Simulation summary

transition-state theory on rev-vdW-DF2//r2SCAN+rVV10 run on a-SiO2 with a surface OH coverage of 4.1 per nm², methylsilane adsorbed, 1.45 nm² cell (remark: not checked against measurements; one patch of a glass that a learned potential made; the slab has a lower form) finished: Arrhenius activation energy of molecular desorption at 250 °C = 0.37 eV, log10(k_des/s⁻¹) for molecular desorption at 150 °C = 10.6, log10(k_des/s⁻¹) for molecular desorption at 250 °C = 11.4, log10(k_des/s⁻¹) for molecular desorption at 350 °C = 12.0, log10(k_des/s⁻¹) for molecular desorption at 450 °C = 12.4